1. Ga₂O₃ in the amorphous phase, O atom (neighbours Ga at 1.87 Å (which has 4 O), Ga at 1.92 Å (5 O), Ga at 1.99 Å (6 O); 2.27 Å from the defect) at an O vacancy holding one H (charge 0; as H on metal; the missing O was bonded to 4 Ga; nearest metals Ga at 1.6 Å, Ga at 2.0 Å, Ga at 2.2 Å, Ga at 2.2 Å and Ga at 3.3 Å): r2SCAN (remark: not checked against measurements; a learned potential made the glass; it may ionize in a larger cell; this form is never the stable one in HSE06) isotropic ¹⁷O hyperfine coupling -39.5 MHz, principal ¹⁷O hyperfine value (smallest in size) -30.3 MHz, principal ¹⁷O hyperfine value (middle in size) -30.9 MHz, principal ¹⁷O hyperfine value (largest in size) -57.3 MHz
2. a-In–Ga–Zn–O with cation ratio In:Ga:Zn = 1:3:2, O atom (neighbours Ga at 1.83 Å (which has 3 O), Zn at 1.95 Å (4 O), In at 2.16 Å (5 O); 3.12 Å from the defect) at an O vacancy (charge +1; the missing O was bonded to 2 Ga and 1 Zn; nearest metals Ga at 1.9 Å, Zn at 2.0 Å, Ga at 2.2 Å, Ga at 3.7 Å and Zn at 3.9 Å): HSE06 on r2SCAN geometries (remark: not checked against measurements; a learned potential made the glass; this form is never the stable one in HSE06) isotropic ¹⁷O hyperfine coupling -31.4 MHz, principal ¹⁷O hyperfine value (smallest in size) -19.4 MHz, principal ¹⁷O hyperfine value (middle in size) -20.0 MHz, principal ¹⁷O hyperfine value (largest in size) -54.7 MHz
3. low-density non-crystalline InGaZnO₄ (mass density 5.24 g/cm³), O atom (neighbours Ga at 1.96 Å (which has 3 O), In at 2.15 Å (5 O), In at 2.29 Å (6 O), In at 2.33 Å (6 O); 3.37 Å from the defect) at an O vacancy holding one H (charge 0; as H on metal; the missing O was bonded to 2 Ga and 1 Zn; nearest metals Ga at 1.8 Å, Ga at 2.0 Å, Zn at 2.3 Å, In at 3.4 Å and In at 3.9 Å): r2SCAN (remark: not checked against measurements; a learned potential made the glass; it may ionize in a larger cell; this form is never the stable one in HSE06) isotropic ¹⁷O hyperfine coupling -82.0 MHz, principal ¹⁷O hyperfine value (smallest in size) -70.0 MHz, principal ¹⁷O hyperfine value (middle in size) -71.0 MHz, principal ¹⁷O hyperfine value (largest in size) -106 MHz
4. a-In–Ga–Zn–O with cation ratio In:Ga:Zn = 1:3:6, O atom (neighbours Zn at 1.89 Å (which has 4 O), Ga at 1.93 Å (3 O), Zn at 2.10 Å (4 O), Zn at 2.11 Å (5 O); 3.66 Å from the defect) at an O vacancy holding one H (charge 0; as H on metal; the missing O was bonded to 2 Ga and 1 Zn; nearest metals Ga at 1.8 Å, Zn at 2.0 Å, Ga at 2.4 Å, Zn at 2.5 Å and Zn at 3.1 Å): r2SCAN (remark: not checked against measurements; a learned potential made the glass; it may ionize in a larger cell; this form is never the stable one in HSE06) isotropic ¹⁷O hyperfine coupling -54.1 MHz, principal ¹⁷O hyperfine value (smallest in size) -41.8 MHz, principal ¹⁷O hyperfine value (middle in size) -41.9 MHz, principal ¹⁷O hyperfine value (largest in size) -78.5 MHz
5. a-GaZnO (Ga:Zn = 1:5), O atom (neighbours Ga at 1.88 Å (which has 3 O), Zn at 2.03 Å (4 O), Zn at 2.04 Å (4 O), Zn at 2.10 Å (4 O); 3.47 Å from the defect) at an O vacancy holding one H (charge 0; as H on metal; the missing O was bonded to 1 Ga and 3 Zn; nearest metals Ga at 1.7 Å, Zn at 2.0 Å, Zn at 2.0 Å, Zn at 2.2 Å and Zn at 3.1 Å): r2SCAN (remark: not checked against measurements; a learned potential made the glass; this form is never the stable one in HSE06) isotropic ¹⁷O hyperfine coupling -48.0 MHz, principal ¹⁷O hyperfine value (smallest in size) -36.2 MHz, principal ¹⁷O hyperfine value (middle in size) -36.3 MHz, principal ¹⁷O hyperfine value (largest in size) -71.4 MHz
6. a-GaZnO (Ga:Zn = 1:1), O atom (neighbours Ga at 1.85 Å (which has 4 O), Zn at 1.87 Å (4 O), Zn at 1.94 Å (4 O); 2.51 Å from the defect) at interstitial H (charge 0; as H on metal; nearest metals Zn at 1.8 Å, Zn at 1.9 Å, Zn at 3.0 Å, Ga at 3.2 Å and Zn at 3.3 Å): LAK on r2SCAN geometries (remark: a learned potential made the glass; the structure isn't a minimum in HSE06; this form is never the stable one in HSE06) isotropic ¹⁷O hyperfine coupling -32.8 MHz, principal ¹⁷O hyperfine value (smallest in size) -13.4 MHz, principal ¹⁷O hyperfine value (middle in size) -13.7 MHz, principal ¹⁷O hyperfine value (largest in size) -71.3 MHz
7. a-In–Ga–Zn–O with cation ratio In:Ga:Zn = 4:2:3, O atom (neighbours Ga at 1.87 Å (which has 3 O), Zn at 2.08 Å (5 O), In at 2.12 Å (6 O), In at 2.28 Å (6 O); 3.2 Å from the defect) at an O vacancy (charge +1; the missing O was bonded to 1 In, 1 Ga and 1 Zn; nearest metals Ga at 1.9 Å, Zn at 2.4 Å, In at 2.5 Å, Zn at 2.9 Å and In at 3.5 Å): HSE06 on r2SCAN geometries (remark: not checked against measurements; a learned potential made the glass; it may ionize in a larger cell; this form is never the stable one in HSE06) isotropic ¹⁷O hyperfine coupling -53.8 MHz, principal ¹⁷O hyperfine value (smallest in size) -45.4 MHz, principal ¹⁷O hyperfine value (middle in size) -46.0 MHz, principal ¹⁷O hyperfine value (largest in size) -70.0 MHz
8. a-In–Ga–Zn–O with cation ratio In:Ga:Zn = 3:1:1, O atom (neighbours Ga at 1.90 Å (which has 4 O), In at 2.27 Å (6 O), In at 2.37 Å (4 O), In at 2.40 Å (5 O); 3.03 Å from the defect) at an O vacancy (charge +1; the missing O was bonded to 3 In and 1 Ga; nearest metals In at 1.9 Å, Ga at 2.0 Å, In at 2.7 Å, In at 2.7 Å and In at 3.6 Å): LAK on r2SCAN geometries (remark: not checked against measurements; a learned potential made the glass; this form is never the stable one in HSE06) isotropic ¹⁷O hyperfine coupling -56.0 MHz, principal ¹⁷O hyperfine value (smallest in size) -45.0 MHz, principal ¹⁷O hyperfine value (middle in size) -45.4 MHz, principal ¹⁷O hyperfine value (largest in size) -77.5 MHz